compound & space group & system & method & remark & result \\
\hline
tetragonal Ge$_2$W & I4/mmm & - & TM & doubtful: the cell isn't fully relaxed & volume 14.9 Å3/atom \\
rhombohedral ordered CdS$_{0.8}$Se$_{0.2}$ & R3m & at p = 6 GPa & DFT-HSE06 & - & ΔV/V$_0$ -8.270 % \\
rhombohedral TaAu$_3$S$_3$Te & R3m & - & PET-MAD-S 1.6 (machine-learned potential) & - & arithmetic mean of the Voigt and Reuss shear moduli 19.97 GPa; VRH Young's modulus 51.21 GPa; C11 71.06 GPa; C12 24.77 GPa; C13 29.81 GPa; C33 46.81 GPa \\
InGa2AlP4 & Pmm2 & - & PET-OMAD-S (machine-learned potential) & - & volume 21.4 Å3/atom \\
NbWS2Se2 & P-6m2, hexagonal & cell parameters taken from WVS2Se2 & rVV10 & - & calculated band-gap energy 0.00 eV \\
trigonal K$_2$CsBr$_3$ & P$\bar{3}$m1 & - & DFT (LDA) & - & average high-frequency dielectric constant 2.647; long-wavelength index of refraction (isotropic average) 1.627; extraordinary minus ordinary refractive index 0.009 \\
monoclinic Cd$_3$Zn$_2$S$_3$Te$_2$ & C2 & - & PBEsol+D3(BJ) & - & calculated band-gap energy 0.81 eV \\
monoclinic GaInSe$_3$ & Cc & - & HSEsol & - & highest phonon frequency at q = 0 for the cell used in the calculation 286.8 cm⁻¹ \\